DFT results

Task: estimate the r²SCAN+D3(BJ) result for a nanosheet of Sn4HfS9Se in Cm (2-layer-thick film).
Answer: hole mass (harmonic mean over directions) 0.314 m_e

Q: What does DFT-r2SCAN give for LaNa3Cl6 in R-3?
A: The hole mass (harmonic mean over directions) is 3.216 m_e.

Q: What does DFT-r2SCAN give for In4Ca2SrO9 in R32 (remark: doubtful)?
A: The hole mass (harmonic mean over directions) is 1.903 m_e.

Q: What does DFT-r2SCAN give for In2SrI4 in C2/m?
A: The hole mass (harmonic mean over directions) is 1.178 m_e.

Q: What does DFT-r2SCAN give for La2Si2O7 in C2/m (remark: doubtful)?
A: The hole mass (harmonic mean over directions) is 2.314 m_e.

Task: estimate the v2-sregTM result for NbGaF6 in Fm-3m.
Answer: hole mass (harmonic mean over directions) 0.970 m_e

Task: estimate the r²SCAN+rVV10 result for In2SnO5 in Cmcm (remark: doubtful).
Answer: hole mass (harmonic mean over directions) 1.142 m_e

Task: estimate the DFT (LDA) result for RhTiAs in F-43m.
Answer: hole mass (harmonic mean over directions) 0.583 m_e

Q: What does DFT-r2SCAN give for Bi3Cs3S3Te2Se in Cm (remark: doubtful)?
A: The hole mass (harmonic mean over directions) is 0.889 m_e.

Task: estimate the r²SCAN+rVV10 result for Cs4RuO4 in C2/m (remark: doubtful).
Answer: hole mass (harmonic mean over directions) 3.924 m_e

Task: estimate the TPSS result for MoWSTe3 in P21/m.
Answer: hole mass (harmonic mean over directions) 1.959 m_e

Q: What does rVV10 give for InSb3S6 in Cmc21 (remark: doubtful)?
A: The hole mass (harmonic mean over directions) is 1.086 m_e.

Q: What does mBEEF give for YTeBr in Pmmn (remark: doubtful)?
A: The hole mass (harmonic mean over directions) is 0.548 m_e.

Task: estimate the DFT-r2SCAN result for In3As2P in Cmc21.
Answer: hole mass (harmonic mean over directions) 0.096 m_e, shear modulus (Hill average) 30.37 GPa, Young's modulus (Hill average) 78.15 GPa, energy of mixing from InP and InAs in the P63mc structure 1.841 meV/atom, Poisson's ratio (Hill average) 0.286 and Vickers hardness (empirical estimate) 4.587 GPa

Task: estimate the DFT-PBEsol result for Zn2Fr2Te3 in C2/m (remark: doubtful).
Answer: hole mass (harmonic mean over directions) 0.803 m_e

Task: estimate the DFT-PBEsol result for GaAl3AsPSb2 in Cm.
Answer: hole mass (harmonic mean over directions) 0.173 m_e, shear modulus (Hill average) 35.11 GPa, Young's modulus (Hill average) 88.91 GPa, highest zone-centre vibration of the computed cell 409.0 cm⁻¹, energy of mixing from GaAl3As2Sb2 and GaAl3P2Sb2 in the Cm structure -2.114 meV/atom and Poisson's ratio (Hill average) 0.266